Na2H6PtO6 (P-3), sheet, 1 layer; r2SCAN+D3(BJ); ionization potential 5.2 eV
IrCo2Al4 intermetallic (R-3m, #166), (0001) surface plane, 19.4 Å film; TM (remark: doubtful: it includes the strain energy of another functional's geometry); surface energy 2.1 J/m²
Ni3Cu4 intermetallic (C2/m, #12); MEAM (force field) (remark: without LO-TO splitting); highest zone-center phonon frequency 280 cm⁻¹
scandium tin oxide (Sc6Sn2O) (P-3m1, #164), neutral Sc-on-Sn antisite defect (ScSn), 27-atom cell, from the pure elements; PET-MAD-S 1.6 (machine-learned potential); formation energy 1.9 eV
indium gallium aluminum antimonide (In4GaAlSb6) (P3m1, #156), Sn at the In position (SnIn) (site 2 of 4), 6.25% Sn; r2SCAN meta-GGA; lattice constant a 4.556 Å; lattice constant c 22.29 Å; mean distance from the doped site to its 4 nearest neighbours 2.853 Å; change in volume per atom 0.675 %
copper cobalt sulfide (CuCoS2), (11-20) thin film, about 12 Å thick (on the ordered crystal's own axes); HSE06 hybrid DFT; electron affinity 4.8 eV
MoPt2Cu intermetallic (P4/mmm, #123); DFT-LDA (remark: doubtful: it includes the strain energy of another functional's geometry); formation energy -0.3 eV per atom
La6GeTe5 (C2/m, #12), Se at the Te position (SeTe) (site 3 of 3), 1 in 15; r2SCAN+SOC; density of states within about 0.4 eV of the Fermi level 0.545 states/eV per atom
magnesium niobium oxide (Mg3Nb6O11) (P-3m1, #164), Ca at the Mg position (CaMg) (4-fold site), 1 in 6; MS-B86bl (remark: doubtful: it includes the strain energy of another functional's geometry); substitution energy -0.2 eV
Ag2CdI4 (I-42m), (101) surface, 17.0 Å film; HSE06 hybrid DFT; mean distance to the nearest neighbour 2.801 Å; distance between the film's outermost nuclei 16.35 Å; shortest distance between two atoms 2.747 Å
ordered InSiTe0.5S2.5, two-dimensional (2D) nanosheet; vdW-DF3-opt2 (remark: doubtful); electron affinity 4.7 eV
Al3PAs2 (Cmc21, #36), (010) surface plane, 10.3 Å film; DFT (PBEsol); ionization potential 5.5 eV
C15 LaRh2 (Fd-3m), Ni substituting for Rh, 1 in 16; DFT-LDA (remark: doubtful: the average over energy may be far from the value at the Fermi level itself, and can even change the other way); density of states within about 0.4 eV of the Fermi level 0.658 states/eV per atom
ordered PbS0.25Se0.25Te0.5 (Cm, #8), (010) surface plane, 4.4 Å film; sX-LDA; electron affinity 3.5 eV
Fe3Pt2Ni intermetallic (C2/m, #12); HSE06 hybrid DFT (remark: doubtful: it includes the strain energy of another functional's geometry); formation energy -0.4 eV per atom
cadmium monoxide (CdO) (Pmmn, #59), neutral O vacancy defect (VO) (site 2 of 2), 24-atom cell; HLE17; calculated widest gap near the Fermi level 0.558 eV; calculated gap between filled and empty levels 0.558 eV [lab value: undoped CdO (Fm-3m): optical gap = 2.5 eV (direct)]
Sc5ZrRh4 intermetallic (P4/mmm, #123), (110) surface plane, 4.5 Å film; r2SCAN meta-GGA; surface energy 1.5 J/m²
strontium zinc germanide (Sr2Zn5Ge3) (Cmm2, #35), Li at the Zn position (LiZn) (next to 1 Ge and 4 Zn), 1 in 15; optB86b-vdW; density of states within about 0.4 eV of the Fermi level 0.270 states/eV per atom
ZrIn2 intermetallic, (001) thin film, about 14 Å thick, with Zn for the outermost In; HISS; density of states within about 0.2 eV of the Fermi level 0.381 states/eV per atom
cobalt gallium germanide (Co4Ga3Ge) (P4/mmm, #123), (110) surface plane, 8.0 Å film; DFT (PBEsol); surface energy 1.4 J/m²
Mg3RhPd2Ga3 intermetallic (P-62m, #189), Sn at the Mg position (SnMg), 1 in 9; PET-OMat-S (machine-learned potential); substitution energy 0.5 eV
ε-titanium(II) oxide; MS1; density of states within about 0.4 eV of the Fermi level 0.160 states/eV per atom
sillimanite (Al2SiO5) (Pnma), H substituting for O (next to 1 Al and 1 Si), 1 in 20; BEEF-vdW; net spin moment of the cell 0.999 μB; largest spin moment on one atom 0.243 μB
MgCo5Ga4 intermetallic (P4/mmm, #123); PBEsol+DMFT; largest lasting moment of a d shell in the paramagnet 0.172 μB; largest instantaneous moment of a d shell 1.374 μB; mass enhancement of the quasiparticles 1.455
CuHgSeBr (Pmma, #51), Sb at the Hg position (SbHg) (site 2 of 2), 1 in 8; r2SCAN+D3(BJ); substitution energy 1.9 eV
ordered PuSe0.75S0.25 (Pm-3m, #221); MACE-MPA-0 (machine-learned potential); formation energy -1.7 eV per atom
MgZn2S2Te (Imm2, #44), (100) surface plane, 4.0 Å film; DFT-LDA; electron affinity 3.3 eV
CuHg2InSe4 (Cm), (010) surface, 6.3 Å film; PBEsol+D3; ionization potential 4.8 eV
LuPdAl intermetallic (P-62m, #189), (10-10) surface plane, 12.4 Å film; HSE06 hybrid DFT (remark: doubtful: it includes the strain energy of another functional's geometry); surface energy 1.6 J/m²
CuAgCdGeS2Se2 (C2, #5); HSE06 hybrid DFT; density 5.177 g/cm³; mean distance to the nearest neighbour 2.367 Å; mean distance from Cu to its 4 nearest neighbours 2.386 Å; mean distance from Ag to its 4 nearest neighbours 2.590 Å
AlGeTe3 (P-31m, #162); r2SCAN-L (remark: doubtful: it includes the strain energy of another functional's geometry); formation energy -0.3 eV per atom
AgAu3Sn intermetallic (C2/c, #15), neutral Au-on-Sn antisite defect (AuSn), 30-atom cell; DFT (PBEsol); mean outward shift of the defect site's first shell of neighbours -0.034 Å; largest shift of a host atom 0.055 Å